First-principles data

With PBEsol on r²SCAN geometries, we obtain for substitutional tungsten on the aluminum site (W_{Al}) in Rh-Al compound RhAl (space group Pm-3m, #221) (chemical potentials bounded by the elemental phases or spontaneous vacancy formation, competing compounds not considered) (remark: not checked against measurements) a defect formation energy of dissolved W, Rh-rich chemical potentials, bulk W reference of 1.59 eV and a defect formation energy of dissolved W, Al-rich chemical potentials, bulk W reference of 3.52 eV.